Simulation summary

We ran RPBE on Sb grain-boundary diffusion in the (11-21)[1-100] symmetric tilt GB of HCP Ru (remark: the same calculation in r2SCAN missed its lab check) and found that its energy of the substitutional Sb above the most stable state of Sb there is 0.00 eV and its energy of the pair of substitutional Sb and a vacancy on Ru sites above the most stable state of Sb there is 1.15 eV.